Calculations on the band of the O-H stretch of weakly hydrogen-bonded OH bonded to three La (the lower in wavenumber of 2 such; one mode per cell) at the reacting site after the step O-HfCl3* + H2O → O-HfCl2(OH)* + HCl (earlier: HfCl4 binds at O-H and loses Cl as HCl) on hexagonal La2O3(0001) hydroxylated to 10.0 OH groups per nm² (1.2 nm² supercell) with r²SCAN+rVV10 (remark: such values missed their lab check in r2SCAN+rVV10; one of several forms of this termination; the product may have lower forms; rough for a hydrogen-bonded group) yield a ν_anh (Morse estimate) of 3453 cm⁻¹.
Calculations on the band of the O-H stretch of hydrogen-bonded OH bonded to Si (one mode per cell) at the reacting site after the step O-SiMe3* + InMe3 → O-InMe2* + SiMe4 (earlier: SiMe3(NMe2) binds at O-H and loses NMe2 as HNMe2) on hydroxylated (101) face of α-cristobalite SiO2 with 4.9 OH nm⁻² present as single silanols (1.6 nm² supercell) with r²SCAN+rVV10 (remark: such values missed their lab check in r2SCAN+rVV10; the product may have lower forms; rough for a hydrogen-bonded group) yield a ν_anh (Morse estimate) of 3252 cm⁻¹.
With r²SCAN+rVV10, we obtain for the band of the S-H stretch of weakly hydrogen-bonded SH bonded to three Zn (one mode per cell) at the reacting site before the step S-H* + HfCl4 → S-HfCl3* + HCl on cubic (zinc-blende) ZnS(110) with H2S adsorbed two-thirds molecularly and one-third dissociatively as SH and H, at one molecule per surface Zn site (1.2 nm² supercell) (remark: rough for a hydrogen-bonded group) a ν_anh (Morse estimate) of 2427 cm⁻¹.
Calculations on the band of the O-H stretch of hydrogen-bonded OH bonded to two Al (the lower in wavenumber of 2 such; one mode per cell) at the reacting site before the step O-SiMe3* + Al2Me6 → O-Al2Me5* + SiMe4 (earlier: SiMe3(NMe2) binds at O-H and loses NMe2 as HNMe2) on hydroxylated α-Al2O3(0001) (15.3 bridging OH/nm²) (1.4 nm² supercell) with r²SCAN+rVV10 (remark: such values missed their lab check in r2SCAN+rVV10; rough for a hydrogen-bonded group) yield a ν_anh (Morse estimate) of 3388 cm⁻¹.
Calculations on the band of the O-H stretch of weakly hydrogen-bonded OH bonded to Ga and In (one mode per cell) at the reacting site after the step O-H* + Si2Cl6 → O-Si(SiCl3)Cl2* + HCl (SiCl3 = trichlorosilyl) on amorphous InGaZnO4 surface with 6.9 OH groups per nm² (1.2 nm² supercell) with r²SCAN+rVV10 (remark: such values missed their lab check in r2SCAN+rVV10; one small patch, and a learned potential made the glass; the product may have lower forms; rough for a hydrogen-bonded group) yield a ν_anh (Morse estimate) of 3515 cm⁻¹.
With r²SCAN+rVV10, we obtain for the band of the symmetric N-H stretch of weakly hydrogen-bonded NH2 bonded to Si (one mode per cell) at the reacting site after the step N-H* + Hf(NMe2)4 → N-Hf(NMe2)3* + HNMe2 on a-Si3N4 surface model with NH2 and NH terminations (areal densities of 4.3 and 4.3 nm⁻², respectively) (1.2 nm² supercell) (remark: such values missed their lab check in r2SCAN+rVV10; one small patch, and a learned potential made the glass; the product may have lower forms; rough for a hydrogen-bonded group) a ν_anh (Morse estimate) of 3301 cm⁻¹.